According to r2SCAN+rVV10, the LaCuO₂(01-12)/CuGaO₂(01-12) interface has a work of separation W_sep of 1.28 J/m^2, a closest atomic contact across the interface of 1.96 angstrom and an interface dipole potential of -1.70 eV. According to r2SCAN+rVV10, the CaWO₄(001)/Ta₃N₅(110) interface has a work of separation W_sep of 1.17 J/m^2, a closest atomic contact across the interface of 1.82 angstrom and an interface dipole potential of 0.212 eV.